monoclinic Cu2ZrSe3 (C2/m, No. 12)
functional: HSE06
E_f: -0.93 eV per atom

tetragonal ZnGa2SiAs4 (I-42m, No. 121)
functional: r2SCAN
E_f: -0.37 eV per atom

tetragonal CuAgZn2 (P4/mmm, No. 123)
functional: r2SCAN
E_f: -0.07 eV per atom

orthorhombic SrO3 (Aea2, No. 41)
functional: HSE06
E_f: -1.38 eV per atom

cubic La2Pt2O7 (Fd-3m, No. 227)
functional: r2SCAN
E_f: -2.13 eV per atom

LuNiO3 (Pnma)
functional: r2SCAN+rVV10
E_f: -2.57 eV per atom

YNi9Zn2 (P4/mbm)
functional: r2SCAN
E_f: -0.21 eV per atom

trigonal Li3Mg4Al2 (P-3m1, No. 164)
functional: r2SCAN
E_f: -0.09 eV per atom

delafossite silver aluminate (R-3m, No. 166)
functional: r2SCAN
E_f: -2.18 eV per atom

trigonal LaAuZnAs2 (P3m1, No. 156)
functional: r2SCAN
E_f: -0.81 eV per atom

orthorhombic LaGaTe2 (Cmcm, No. 63)
functional: r2SCAN+rVV10
E_f: -1.23 eV per atom

MgFeV(P2O7)2 (P1)
functional: r2SCAN+U
E_f: -2.49 eV per atom

monoclinic Cu3InO6 (C2/m, No. 12)
functional: r2SCAN
E_f: -0.79 eV per atom

orthorhombic Pd4InAs (Pmc21, No. 26)
functional: r2SCAN
E_f: -0.45 eV per atom

tetragonal CuHg2InSe4 (I-42m, No. 121)
functional: r2SCAN+rVV10
E_f: -0.38 eV per atom

orthorhombic Ba3GeO (Pnma, No. 62)
functional: HSE06
E_f: -1.39 eV per atom